DFT results

## ScNbAs2 (P-6m2)
PBEsol results
calculated band gap: 0.0 eV

## LiLaMo2O8 (I-4)
PBEsol results
calculated band gap: 3.5 eV

## In3P2As (P3m1), ε_biax = -2% in the (0001) plane
WC results
calculated band gap: 0.2 eV

## Cd2SeTe (R3m), ε_biax = +2% in the (0001) plane
PBE0@PBE results
calculated band gap: 1.6 eV

## CaCl2 (Fm-3m), [110], [001] shear strain component = +3.38%
GW (G₀W₀@PBE) results
calculated band gap: 7.6 eV
measured: unstrained CaCl2 (Pnnm): band gap 10.5 eV (single crystal, XPS and quantum yield)

## Pb2SnNb3O9 (P4/mmm), with the lattice vectors of Pb2SnTi3O9
PBE results
calculated band gap: 0.0 eV

## CuInGaO4 (R3m)
r2SCAN results
calculated band gap: 0.0 eV

## BaTiO3 (Amm2), -2.4% biaxial strain in the (100) plane
PBE results
calculated band gap: 2.1 eV
measured: unstrained BaTiO3 (perovskite, P4mm): band gap 3.3 eV (approximate)

## B1 PbSe
PBEsol0 results
calculated band gap: 1.3 eV
measured: band gap 0.26 eV (rocksalt, direct)

## ScSbSe3 (Pnma)
PBE+D3(BJ) results
calculated band gap: 1.0 eV

## CsRbH2 (P4/mmm)
PBE0 results
calculated band gap: 3.8 eV

## CsRbZrBr3I3 (C2)
PBEsol results
calculated band gap: 1.8 eV

## SiGe (Cm), +1.5% [100] uniaxial strain
GLLB-SC results
calculated band gap: 0.5 eV
measured: Si0.5Ge0.5 (alloy, amorphous): optical gap 1.45 eV (film, hydrogenated a-Si,Ge:H, about 50 at.% Ge, glow discharge, Tauc plot)

## In6GaSb7 (R3m)
PBE results
calculated band gap: 0.0 eV

## InScN2 (P3m1), with the lattice vectors of InAlN2
GW (G₀W₀@LDA) results
calculated band gap: 2.8 eV

## Ga2AlBN4 (Pm)
r2SCAN results
calculated band gap: 3.0 eV

## luzonite Ga3AlAs4 (P-43m), ε_biax = -1.2% in the (001) plane
HSE06+D3(BJ)-ATM results
calculated band gap: 1.7 eV
measured: Ga0.75Al0.25As (alloy, F-43m): band gap 1.81 eV (film, 300 K, direct, reflectivity)

## AuGaTe2 (R-3m)
SCAN results
calculated band gap: 0.0 eV

## Na2CuSbO4 (P-6m2)
PBE results
calculated band gap: 0.0 eV

## MgZn3S2Se2 (Cm), on the lattice of MgCd3S2Se2
PBEsol results
calculated band gap: 1.0 eV

## Al2TaNbO8 (C2/m)
MS2 results
calculated band gap: 1.8 eV

## PbTiO3 (R3m)
HSEsol results
calculated band gap: 3.3 eV

## GaNbS2Se2, 2D form
HSE06@PBE results
calculated band gap: 1.0 eV

## CsPbSnI5 (Fmmm), +1% [010] uniaxial strain
PBE0@PBE results
calculated band gap: 3.1 eV

## MgCdGa4O8 (F-43m), ε_biax = +2% in the (001) plane
LDA results
calculated band gap: 2.2 eV

## Ge3Br2I4 (P-3m1), (0001) biaxial strain, ε∥ = +2%, ε⊥ = 0
rSCAN results
calculated band gap: 1.4 eV

## GeZrO4 (P21/m), +1% [010] uniaxial strain
PBE results
calculated band gap: 3.7 eV

## BaSrTi2O6 (Pm), ε = +3% along [100], all other strain components zero
HSE06 results
calculated band gap: 3.6 eV
measured: Ba0.5Sr0.5TiO3 (alloy, Pm-3m): optical gap 3.05 eV (film, spin-coated at 5500 rpm on Si(100), annealed 850 C, reflectance Tauc plot)

## AuCo4GaS8 (F-43m), P = 4 GPa
PBE results
calculated band gap: 0.5 eV

## AlB5N6 (P-6m2), P = 1 GPa
HSE06@PBE results
calculated band gap: 5.1 eV

## Mg3Cd4SeTe6 (Cm), ε_biax = +1% in the (001) plane
HSE06@PBE results
calculated band gap: 2.0 eV

## Hf3ZrO8 (Pmm2)
HSEsol results
calculated band gap: 6.1 eV